Computed values

Formula; System; Functional; Remark; +2/0 thermodynamic transition level with respect to the VBM of bixbyite In2O3 [eV]; Transition level below conduction band of bixbyite In2O3 (+2/0) [eV]; ε(+2/0) − E_VBM, a-Al2O3 [eV]; EC − Et (+2/0, a-Al2O3) [eV]
O at an interstitial site near the interface between (001)-oriented bixbyite In2O3 and an amorphous Al2O3 overlayer; in a-Al2O3 2.7 Å from interface 2, nearest neighbours 1 Al + 1 In + 1 O when q = +2, 2 Al + 2 In when q = -2; HSE06 hybrid DFT; "one site in one model; not converged with the cell's size; its depth differs with its charge; this method missed its lab check"; 1.29; 1.31; 0.94; 4.50